PBEsol predicts that AgInCu (space group No. 11) has a heat of formation of 0.02 eV atom⁻¹.
LDA gives Cd2PCl2 (space group No. 12) a heat of formation of -0.74 eV atom⁻¹.